First-principles data

1. TaVMoC2 (R3m), (11-20) surface, 7.6 Å film: optB88-vdW (remark: doubtful: it includes the strain energy of another functional's geometry) surface energy 3.28 J/m2
2. HgCs$_2$F$_6$ (Fm$\bar{3}$m, #225), (1 1 0)-oriented surface, 9.6 Å thick film: DFT (PBEsol) surface energy 0.11 J/m2
3. Ag$_5$F$_4$Br (I4/m, #87), (1 0 0)-oriented surface, 3.9 Å thick film: BEEF-vdW (remark: doubtful: it includes the strain energy of another functional's geometry) surface energy 0.30 J/m2
4. Sr$_3$BaSb$_2$O (I4mm, #107), (1 0 0)-oriented surface, 9.9 Å thick film: DFT (PBEsol) surface energy 0.71 J/m2
5. CuI$_2$Br (P2$_1$/m, #11), (0 0 1)-oriented surface, 10.3 Å thick film: r2SCAN+D3(BJ)-ATM surface energy 0.24 J/m2
6. PtNi2 (C2/m), (100) surface, 3.9 Å film: MACE-MPA-0 (machine-learned potential) surface energy 2.13 J/m2
7. GaLiO$_2$ (I$\bar{4}$2d, #122), (1 1 0)-oriented surface, 4.7 Å thick film: hybrid DFT (HSE06) surface energy 1.34 J/m2
8. Zn$_2$BeSSe$_2$ (Imm2, #44), (1 0 0)-oriented surface, 3.8 Å thick film: DFT (r2SCAN) surface energy 0.35 J/m2
9. Hf3MnIr2 (P4/mmm), (110) surface, 9.2 Å film: DFT (r2SCAN) surface energy 1.74 J/m2
10. K$_2$BC$_3$N$_3$ (Fdd2, #43), (0 1 0)-oriented surface, 10.0 Å thick film: r2SCAN+rVV10 surface energy 0.29 J/m2
11. Pt$_5$Cr (Cmmm, #65), (0 1 0)-oriented surface, 17.5 Å thick film: DFT (r2SCAN) surface energy 1.80 J/m2
12. HgZn2Te3 (Cc), (010) surface, 19.8 Å film: r2SCAN+SOC (remark: doubtful: it includes the strain energy of another functional's geometry) surface energy 0.24 J/m2
13. Zn$_3$BeSe$_4$ (I$\bar{4}$2m, #121), (1 0 0)-oriented surface, 8.3 Å thick film: DFT (PBEsol) surface energy 1.15 J/m2
14. GaNaO$_2$ (I$\bar{4}$2d, #122), (1 1 0)-oriented surface, 7.3 Å thick film: SevenNet-0 (machine-learned potential) surface energy 1.02 J/m2
15. ZnMg$_2$SSe$_2$ (Cmc2$_1$, #36), (1 0 0)-oriented surface, 18.5 Å thick film: HISS+SOC (remark: doubtful: it includes the strain energy of another functional's geometry) surface energy 0.53 J/m2
16. GaPdY$_2$ (Fm$\bar{3}$m, #225), (1 1 0)-oriented surface, 7.4 Å thick film: DFT (PBEsol) surface energy 1.13 J/m2
17. Ni$_4$SrP$_2$ (P4$_2$/mnm, #136), (0 0 1)-oriented surface, 8.7 Å thick film: DFT (PBEsol) surface energy 1.57 J/m2
18. Al$_2$Zr$_3$ (P4$_2$/mnm, #136), (1 0 0)-oriented surface, 15.2 Å thick film: DFT-LDA (remark: doubtful: it includes the strain energy of another functional's geometry) surface energy 2.11 J/m2
19. Sc$_2$PAs (R$\bar{3}$m, #166), (11$\bar{2}$0)-oriented surface, 5.6 Å thick film: hybrid DFT (HSE06) (remark: doubtful: it includes the strain energy of another functional's geometry) surface energy 1.69 J/m2
20. 2H-AlAgO$_2$, (10$\bar{1}$0)-oriented surface, 10.0 Å thick film: hybrid DFT (HSE06) surface energy 0.82 J/m2
21. AlAg (P4/nmm, #129), (1 0 0)-oriented surface, 4.3 Å thick film: EAM (force field) surface energy 1.12 J/m2
22. AlPt$_5$ (C2/m, #12), (1 0 0)-oriented surface, 5.7 Å thick film: MEAM (force field) surface energy 2.33 J/m2
23. Al$_2$Au$_8$Mg (C2/m, #12), (0 0 1)-oriented surface, 12.4 Å thick film: EAM (force field) surface energy 1.24 J/m2
24. Ca3Mg4Sc (P4/mmm), (110) surface, 8.0 Å film: MS-B86bl (remark: doubtful: it includes the strain energy of another functional's geometry) surface energy 0.67 J/m2
25. CdSbO2Cl (P21/m), (010) surface, 12.0 Å film: DFT-LDA (remark: doubtful: it includes the strain energy of another functional's geometry) surface energy 0.75 J/m2
26. (100) ordered In₀.₅Ga₀.₂₅Al₀.₂₅Te surface (C2), 7.0 Å film: DFT (r2SCAN) surface energy 0.28 J/m2
27. AgGa4Al3 (C2/m), (010) surface, 5.8 Å film: r2SCAN+SOC (remark: doubtful: it includes the strain energy of another functional's geometry) surface energy 0.65 J/m2
28. ScAu5 (P-62m), (10-10) surface, 17.3 Å film: r2SCAN+SOC (remark: doubtful: it includes the strain energy of another functional's geometry) surface energy 1.08 J/m2
29. ZnCd$_4$Se$_2$Te$_3$ (Imm2, #44), (0 1 0)-oriented surface, 8.8 Å thick film: DFT (PBEsol) surface energy 0.29 J/m2
30. TaHfN (P4/nmm, #129), (1 0 0)-oriented surface, 4.9 Å thick film: r2SCAN+D3(BJ)+SOC (remark: doubtful: it includes the strain energy of another functional's geometry) surface energy 3.02 J/m2
31. BiMg$_8$ (I4/mmm, #139), (0 0 1)-oriented surface, 8.9 Å thick film: DFT (r2SCAN) surface energy 0.69 J/m2
32. MnGe (P6/mmm, #191), (10$\bar{1}$0)-oriented surface, 15.9 Å thick film: MACE-MPA-0 (machine-learned potential) surface energy 1.17 J/m2